First-principles data

compound; symmetry; system; theory; remark; result
Co1 Mn1 Pd1; I4mm; -; GGA-PBE; -; "electronic DOS in a window of about ±0.2 eV centered on the Fermi energy 1.202 states/eV per atom; average band velocity magnitude at E_F 2.460 10⁵ m/s; spin polarization around the Fermi energy -13.66 %; largest on-site spin moment 3.292 Bohr magnetons"
NiCu3; Pmmm; on the lattice of PtCu3; DFT-LDA; doubtful; electronic DOS in a window of about ±0.2 eV centered on the Fermi energy 0.501 states/eV per atom
D019 Mg3Sn; -; -; GGA-PBE; -; electronic DOS in a window of about ±0.2 eV centered on the Fermi energy 0.454 states/eV per atom
Ag2 Cu3 Pd1 Sn2; Pm; +4.5% shear strain between [010] and [001]; LDA (VWN); -; electronic DOS in a window of about ±0.2 eV centered on the Fermi energy 0.302 states/eV per atom